Calculated properties

When β-zirconium nitride iodide is calculated with rev-vdW-DF2, the density is 6.11 g/cc and the energy above the convex hull of competing phases is -115 meV atom⁻¹. In experiments on ZrNI (FeOCl type, Pmmn), the density is 5.31 g/cm³ (X-ray density, X-ray powder diffraction).
When cubic CuFeF6 (Pn-3, cubic) is calculated with r²SCAN+U, the density is 3.88 g/cc and the energy above the convex hull of competing phases is 6 meV atom⁻¹.
We ran r2SCAN on tetragonal EuRh2Si2 (I4/mmm, tetragonal) and found that its density is 8.05 g/cc, its energy above the convex hull of competing phases is -100 meV atom⁻¹, its cohesive energy (E_coh) is 5.55 eV per atom and its total density of states (TDOS) at EF is 0.53 per eV per atom.
We ran rev-vdW-DF2 on MgZr2Br6 (P-3m1) and found that its density is 5.02 g/cc and its energy above the convex hull of competing phases is 25 meV atom⁻¹.
When ZrVF6 (P4/mmm) is calculated with r²SCAN+U, the density is 3.11 g/cc.
When Sc4Ag2ZnSn2 (P-3m1) is calculated with r2SCAN, the density is 6.12 g/cc, the energy above the convex hull of competing phases is 167 meV atom⁻¹, the cohesive energy (E_coh) is 3.69 eV per atom and the total density of states (TDOS) at EF is 0.54 per eV per atom.
When monoclinic K2Ag4Se3 (C2/m, monoclinic) is calculated with PBE, the density is 5.31 g/cc, the energy above the convex hull of competing phases is -6 meV atom⁻¹, the cohesive energy (E_coh) is 2.71 eV per atom and the total density of states (TDOS) at EF is 0.01 per eV per atom.
When monoclinic C2NS2Cl3 (P21, monoclinic) is calculated with r²SCAN+D4, the density is 2.02 g/cc and the energy above the convex hull of competing phases is 185 meV atom⁻¹.
When tetragonal SrCaBiH (P4/nmm, tetragonal) is calculated with r2SCAN, the density is 5.38 g/cc, the energy above the convex hull of competing phases is -6 meV atom⁻¹ and the cohesive energy (E_coh) is 3.10 eV per atom.
When g-carbon nitride (P-6m2, hexagonal) is calculated with r²SCAN+rVV10, the density is 2.52 g/cc, the energy above the convex hull of competing phases is 329 meV atom⁻¹ and the cohesive energy (E_coh) is 5.74 eV per atom. As measured, C3N4 (cubic (c-C3N4), primitive) has a density of 2.62 g/cm³ (X-ray density, recovered to ambient, X-ray diffraction).
We ran r²SCAN+rVV10 on hexagonal Nb3C14Te6 (P-6, hexagonal) and found that its density is 5.06 g/cc, its energy above the convex hull of competing phases is 21 meV atom⁻¹, its cohesive energy (E_coh) is 6.43 eV per atom and its total density of states (TDOS) at EF is 0.07 per eV per atom.
When orthorhombic BaPtS (Pnma, orthorhombic) is calculated with PBE, the density is 7.16 g/cc, the energy above the convex hull of competing phases is 178 meV atom⁻¹ and the cohesive energy (E_coh) is 4.74 eV per atom.
We ran r2SCAN on Ta3GeC (Cmcm) and found that its density is 14.35 g/cc, its energy above the convex hull of competing phases is -3 meV atom⁻¹, its cohesive energy (E_coh) is 7.64 eV per atom and its total density of states (TDOS) at EF is 0.36 per eV per atom.
When monoclinic KNaPt2Te4 (Cm, monoclinic) is calculated with PBE, the density is 6.64 g/cc, the energy above the convex hull of competing phases is 79 meV atom⁻¹ and the cohesive energy (E_coh) is 3.40 eV per atom.
We ran r²SCAN+rVV10 on orthorhombic UOF2 (Cmcm, orthorhombic) and found that its density is 9.92 g/cc and its cohesive energy (E_coh) is 6.55 eV per atom.
When orthorhombic K2PtS2 (Immm, orthorhombic) is calculated with r2SCAN, the density is 4.62 g/cc.